{"formula": "ZrGeSi2O8", "sg": "Pm", "xc": "GW (G0W0 from r²SCAN)", "calculated energy band gap [eV]": 3.65}
{"formula": "Ta2NiSe6", "sg": "#12", "xc": "GGA-PBEsol", "calculated energy band gap [eV]": 0.00}
{"formula": "Na2Zn2AsP", "sg": "P-4m2", "xc": "GGA-PBEsol", "calculated energy band gap [eV]": 0.23}
{"formula": "TiHf2SSe5", "sg": "#156", "case": "biaxially strained by +1.5% in the (0001) plane", "xc": "LDA+SOC", "calculated energy band gap [eV]": 0.00}
{"formula": "Mo2As3", "sg": "#12", "case": "biaxially strained by -1.6% in the (001) plane", "xc": "HSE", "calculated energy band gap [eV]": 0.00}
{"formula": "Pd2CuSn", "sg": "Fm-3m", "case": "on the lattice of Ni2CuSn", "xc": "PBEsol+SOC", "calculated energy band gap [eV]": 0.00}
{"formula": "NiAs-type NbS", "case": "external pressure of 7.5 GPa", "xc": "MVS", "calculated energy band gap [eV]": 0.00}
{"formula": "Cd2TaN3", "sg": "C2/m", "case": "+2.4% uniaxial strain along [100], other dimensions held", "xc": "M05", "calculated energy band gap [eV]": 2.66}
{"formula": "CSi7", "sg": "#115", "case": "+3% uniaxial strain parallel to [110]", "xc": "r²SCAN", "calculated energy band gap [eV]": 0.00}
{"formula": "Co5Mn4", "sg": "#139", "case": "+3.6% uniaxial strain parallel to [100]", "xc": "r²SCAN+rVV10", "calculated energy band gap [eV]": 0.00}
{"formula": "ZnSeO4", "sg": "#88", "case": "at the lattice parameters of ZnMoO4", "xc": "PBE0", "calculated energy band gap [eV]": 4.12}
{"formula": "VPtHfS6", "sg": "#149", "xc": "v2-sregTM", "calculated energy band gap [eV]": 0.00}